DFT results

PBE0-D3(BJ) run on gaseous [ZrEt4]2 finished: shortest centre–ligand Zr–C bond length = 2.233 angstrom, d_max(Zr-C), center to ligand = 2.986 angstrom, intrinsic atomic orbital partial charge on the central zirconium = 1.26 e, q(Zr) of the central atom from Bader analysis = 2.15 e, d(M···M), M = central atom = 3.097 angstrom
PBE0-D3(BJ) run on gaseous [ZrMe4]2 finished: shortest centre–ligand Zr–C bond length = 2.221 angstrom, d_max(Zr-C), center to ligand = 2.450 angstrom, intrinsic atomic orbital partial charge on the central zirconium = 1.41 e, q(Zr) of the central atom from Bader analysis = 2.22 e, d(M···M), M = central atom = 3.193 angstrom
ωB97X-D3(BJ) run on gaseous ZrCpF⁻, quartet, anion of: (cyclopentadienyl)fluorozirconium (remark: a ground state's spin is unsure) finished: length of the shortest bond between central Zr and ligand C = 2.433 angstrom, longest Zr(center)–C(ligand) distance = 2.514 angstrom, internuclear separation R(Zr–F) = 2.006 angstrom, ∠(Cp_cent–Zr–F) = 161 degrees
ωB97X-D3(BJ) run on gaseous Zr(MeCp)2⁻, quartet, anion of: bis(methylcyclopentadienyl)zirconium finished: length of the shortest bond between central Zr and ligand C = 2.452 angstrom, longest Zr(center)–C(ligand) distance = 2.512 angstrom, MeCp-Zr-MeCp angle = 147 degrees
PBE0-D3(BJ) run on gaseous ZrCpH3 finished: shortest centre–ligand Zr–C bond length = 2.468 angstrom, d_max(Zr-C), center to ligand = 2.480 angstrom, Zr-H bond distance, center to ligand = 1.865 angstrom, intrinsic atomic orbital partial charge on the central zirconium = 1.16 e, q(Zr) of the central atom from Bader analysis = 2.10 e
ωB97X-D3(BJ) run on gaseous ZrCp2Me⁻, singlet, anion of: bis(cyclopentadienyl)(methyl)zirconium (remark: a ground state's spin is unsure) finished: length of the shortest bond between central Zr and ligand C = 2.347 angstrom, longest Zr(center)–C(ligand) distance = 2.550 angstrom, C–Zr–Cp(centroid) = 110 degrees, angle at Zr between the Cp ring centers = 140 degrees
ωB97X-D3(BJ) run on gaseous Zr(MeCp)2(OMe)⁻, singlet, anion of: methoxobis(methylcyclopentadienyl)zirconium (remark: more diffuse functions might bind the anion more) finished: length of the shortest bond between central Zr and ligand C = 2.368 angstrom, longest Zr(center)–C(ligand) distance = 2.605 angstrom, internuclear separation R(Zr–O) = 2.023 angstrom, MeCp-Zr-MeCp angle = 132 degrees, smallest MeCp-Zr-O angle = 109 degrees, largest MeCp-Zr-O angle = 119 degrees
ωB97X-D3(BJ) run on gaseous Zr(MeCp)⁻, triplet, anion of: (methylcyclopentadienyl)zirconium finished: length of the shortest bond between central Zr and ligand C = 2.438 angstrom, longest Zr(center)–C(ligand) distance = 2.444 angstrom
ωB97X-D3(BJ) run on gaseous ZrEt4⁺, doublet, rearranged, cation of: tetraethylzirconium finished: Zr-C distance (min.) = 2.162 angstrom
ωB97X-D3(BJ) run on gaseous ZrCp2Me, name: bis(cyclopentadienyl)(methyl)zirconium finished: length of the shortest bond between central Zr and ligand C = 2.278 angstrom, longest Zr(center)–C(ligand) distance = 2.518 angstrom, C–Zr–Cp(centroid) = 111 degrees, angle at Zr between the Cp ring centers = 138 degrees
ωB97X-D3(BJ) run on gaseous ZrCp(OH)⁺, doublet, cation of: (cyclopentadienyl)(hydroxo)zirconium finished: length of the shortest bond between central Zr and ligand C = 2.383 angstrom, longest Zr(center)–C(ligand) distance = 2.502 angstrom, internuclear separation R(Zr–O) = 1.906 angstrom, ∠(Cp_cent–Zr–O) = 170 degrees
PBE0-D3(BJ) run on gaseous ZrCp2Br2 finished: shortest centre–ligand Zr–C bond length = 2.486 angstrom, d_max(Zr-C), center to ligand = 2.532 angstrom, Zr-Br bond distance, center to ligand = 2.581 angstrom, intrinsic atomic orbital partial charge on the central zirconium = 1.17 e, q(Zr) of the central atom from Bader analysis = 2.10 e